Computed values

compound & system & method & remark & result \\
\hline
vitreous Na$_2$Si$_2$O$_5$ & one H2O molecule, energetically preferred site in one glass model, centered 2.28 Å from the nearest atom of the unperturbed network, closest approach H–O at 1.58 Å, guest at rest & r²SCAN+rVV10 & a learned potential made the glass; bonds of the glass change; for the intact gas, which may also react with the glass & ω$_{harm}$ of the guest (7th highest mode, fixed host) 360 cm⁻¹; ω$_{harm}$ of the guest (8th highest mode, fixed host) 200 cm⁻¹; ω$_{harm}$ of the guest (9th highest mode, fixed host) 180 cm⁻¹ \\
vitreous GeSe$_2$ & one NH3 molecule, transition-state structure in one cell's limiting constriction, whose centre lies 2 Å from the nearest atom of the undistorted network, shortest contact 2.40 Å from guest H to host Se & r²SCAN+rVV10 & a learned potential made the glass; a lower path may be missing; the top is approximate, as no saddle converged & ω$_{harm}$ of the guest (7th highest mode, fixed host) 520 cm⁻¹; ω$_{harm}$ of the guest (8th highest mode, fixed host) 480 cm⁻¹; ω$_{harm}$ of the guest (9th highest mode, fixed host) 260 cm⁻¹; ω$_{harm}$ of the guest (10th highest mode, fixed host) 250 cm⁻¹; ω$_{harm}$ of the guest (11th highest mode, fixed host) 170 cm⁻¹ \\
vitreous MgAl$_2$O$_4$ & one He atom, energetically preferred site in one glass model, centered 2.47 Å from the nearest atom of the unperturbed network, closest approach He–Al at 2.49 Å, guest at rest & r²SCAN+rVV10 & a learned potential made the glass & guest harm. vib. freq. (highest, glass fixed) 380 cm⁻¹; 2nd highest harmonic frequency of the guest (host atoms fixed) 300 cm⁻¹; 3rd highest harmonic frequency of the guest (host atoms fixed) 210 cm⁻¹ \\
vitreous Y$_2$O$_3$ & one He atom, at one cell's bottleneck, in a ring of 3 Y and 3 O atoms, centred 1.92 Å from the nearest atom of the undisturbed glass, closest contact He to O 2.08 Å, at the transition state & r²SCAN+rVV10 & a learned potential made the glass; bonds of the glass change & guest harm. vib. freq. (highest, glass fixed) 790 cm⁻¹; 2nd highest harmonic frequency of the guest (host atoms fixed) 570 cm⁻¹ \\